crystal  symmetry  case  method  remark  result
diamond cubic Si  Fd-3m, #227  fluorine–zinc complex (F$_{i}$–Zn$_{Si}$), charge -1, C1 symmetry, local vibrational mode: the only one, mainly a stretch of Si-F  PBEsol at r2SCAN's lattice  -  harmonic wavenumber (64-site cell, one k-point) 720 cm-1
α-cristobalite SiO2(101) with 4.9 single silanols per nm²  -  band of the Mo-O stretch of O bonded to Mo and Si (mixed with the Si-O stretch of O bonded to Mo and Si; one mode per cell) at the reacting site before the step O-MoCl4* + H2O + H2O → O-MoCl3(OH)* + HCl + H2O (earlier: MoCl5 binds at O-H and loses Cl as HCl), 1.6 nm² cell  rev-vdW-DF2  such values missed their lab check in r2SCAN+rVV10  harmonic wavenumber 921 cm-1
β-Si3N4  P63/m  C on Si's site next to C on Si's site, charge +1, Cs symmetry, local vibrational mode: the 3rd highest of 5, in a phonon gap  RPBE at r2SCAN's lattice  its lab check passed, but had no case like this  harmonic wavenumber 792 cm-1
HfO2  Pca21  C on O's site next to interstitial H, charge -3, at a 4-fold site of O, C1 symmetry, local vibrational mode: the 2nd highest of 4  RPBE at r2SCAN's lattice  -  harmonic wavenumber 1242 cm-1